DFT results

[SevenNet-0 (machine-learned potential)] GaAlSe3 (R3c) (remark: without LO-TO splitting): maximum zone-center phonon frequency (no LO-TO splitting) = 293 cm⁻¹
[PBEsol] CaPd2InGa (No. 129) (remark: without LO-TO splitting): maximum zone-center phonon frequency (no LO-TO splitting) = 233 cm⁻¹
[MACE-MPA-0 (machine-learned potential)] zeta-Ti4N3 (remark: without LO-TO splitting): maximum zone-center phonon frequency (no LO-TO splitting) = 569 cm⁻¹
[PBEsol] AuAsO4 (No. 82) (remark: without LO-TO splitting): maximum zone-center phonon frequency (no LO-TO splitting) = 790 cm⁻¹
[PBEsol] La3Pt2In3 (P-62m) (remark: without LO-TO splitting): maximum zone-center phonon frequency (no LO-TO splitting) = 152 cm⁻¹
[PET-OMat-S+D3(BJ) (machine-learned potential)] WMo2Se3Te3 (No. 8) (remark: without LO-TO splitting): maximum zone-center phonon frequency (no LO-TO splitting) = 315 cm⁻¹
[MACE-MPA-0 (machine-learned potential)] VMo2CrN4 (No. 156) (remark: without LO-TO splitting): maximum zone-center phonon frequency (no LO-TO splitting) = 570 cm⁻¹
[LDA] Hf2ZnIn (No. 123) (remark: without LO-TO splitting): maximum zone-center phonon frequency (no LO-TO splitting) = 197 cm⁻¹
[PBEsol] Y4Ag2ZnAl (R-3m) (remark: without LO-TO splitting): maximum zone-center phonon frequency (no LO-TO splitting) = 235 cm⁻¹
[PET-OMAD-S (machine-learned potential)] V11Pt (Immm) (remark: without LO-TO splitting): maximum zone-center phonon frequency (no LO-TO splitting) = 286 cm⁻¹
[PBEsol] SrAu2Sn2 (No. 11) (remark: without LO-TO splitting): maximum zone-center phonon frequency (no LO-TO splitting) = 172 cm⁻¹
[PBEsol] Ni7Al (No. 139) (remark: without LO-TO splitting): maximum zone-center phonon frequency (no LO-TO splitting) = 344 cm⁻¹
[PBEsol] Ru3PtAl4 (No. 166) (remark: without LO-TO splitting): maximum zone-center phonon frequency (no LO-TO splitting) = 344 cm⁻¹
[PBEsol] NiAg2Al5 (R3m) (remark: without LO-TO splitting): maximum zone-center phonon frequency (no LO-TO splitting) = 353 cm⁻¹
[PET-OMAD-S (machine-learned potential)] Ba2SrGa (No. 123) (remark: without LO-TO splitting): maximum zone-center phonon frequency (no LO-TO splitting) = 108 cm⁻¹
[PBEsol] Sr2ScO3F (No. 129) (remark: without LO-TO splitting): maximum zone-center phonon frequency (no LO-TO splitting) = 633 cm⁻¹
[SevenNet-l3i5 (machine-learned potential)] BeZn3SeTe3 (Cm) (remark: without LO-TO splitting): maximum zone-center phonon frequency (no LO-TO splitting) = 413 cm⁻¹
[PBEsol] Y3Ni2AuIn3 (No. 189) (remark: without LO-TO splitting): maximum zone-center phonon frequency (no LO-TO splitting) = 190 cm⁻¹
[PBEsol] NaAgIn2Te4 (No. 121) (remark: without LO-TO splitting): maximum zone-center phonon frequency (no LO-TO splitting) = 189 cm⁻¹
[PBEsol] Ca2Pd2Au3 (No. 12) (remark: without LO-TO splitting): maximum zone-center phonon frequency (no LO-TO splitting) = 206 cm⁻¹
[MACE-MPA-0 (machine-learned potential)] IrRh2Co4 (No. 12) (remark: without LO-TO splitting): maximum zone-center phonon frequency (no LO-TO splitting) = 221 cm⁻¹
[EAM (force field)] NiCu4 (No. 139) (remark: without LO-TO splitting): maximum zone-center phonon frequency (no LO-TO splitting) = 252 cm⁻¹
[PET-OMAD-S (machine-learned potential)] Ba2Pt3 (No. 64) (remark: without LO-TO splitting): maximum zone-center phonon frequency (no LO-TO splitting) = 183 cm⁻¹
[MACE-MPA-0 (machine-learned potential)] Fe2CoNi3 (P-3m1) (remark: without LO-TO splitting): maximum zone-center phonon frequency (no LO-TO splitting) = 267 cm⁻¹
[PET-MAD-S 1.6 (machine-learned potential)] ordered In0.8Al0.2N (No. 8) (remark: without LO-TO splitting): maximum zone-center phonon frequency (no LO-TO splitting) = 678 cm⁻¹
[PET-OMat-S (machine-learned potential)] Ti2Pd2Sn (No. 166) (remark: without LO-TO splitting): maximum zone-center phonon frequency (no LO-TO splitting) = 223 cm⁻¹
[MACE-MPA-0 (machine-learned potential)] ordered PtGe0.5Si0.5 (No. 26) (remark: without LO-TO splitting): maximum zone-center phonon frequency (no LO-TO splitting) = 348 cm⁻¹
[SevenNet-l3i5 (machine-learned potential)] ZrCo4Ge6 (I-42m) (remark: without LO-TO splitting): maximum zone-center phonon frequency (no LO-TO splitting) = 298 cm⁻¹
[SevenNet-l3i5 (machine-learned potential)] Hf2V2C3 (No. 12) (remark: without LO-TO splitting): maximum zone-center phonon frequency (no LO-TO splitting) = 716 cm⁻¹
[EAM (force field)] PtNiCu3 (No. 44) (remark: without LO-TO splitting): maximum zone-center phonon frequency (no LO-TO splitting) = 280 cm⁻¹
[Stillinger-Weber (force field)] ordered Hg0.8Zn0.2S (No. 119) (remark: without LO-TO splitting): maximum zone-center phonon frequency (no LO-TO splitting) = 430 cm⁻¹
[PET-OMat-S (machine-learned potential)] Hf2TiNi (No. 123) (remark: without LO-TO splitting): maximum zone-center phonon frequency (no LO-TO splitting) = 226 cm⁻¹